Simulation summary

crystal  symmetry  case  theory  remark  strain energy E<sub>s</sub> [meV atom⁻¹]  direction-averaged in-plane stress σ<sub>ip</sub> (positive for tension) [GPa]
As1 Co1 O3  R3c, no. 161  biaxial ε<sub>∥</sub> = +3%, (0001) plane  MACE-MPA-0 (machine-learned potential)  doubtful: it relaxed to a cell whose proportions differ from the given one's by over 8%  14.58  5.563
Sn2GeSi5  Pm  +1.5% biaxial strain in the (100) plane  LDA  -  5.047  2.265
SnGeTe2  R3m  -1% biaxial strain in the (0001) plane  PET-MAD-S 1.6 (machine-learned potential)  -  1.091  -0.561
Fe3PtNi8  Pmmm  -3% biaxial strain in the (100) plane  EAM (force field)  -  11.71  -6.011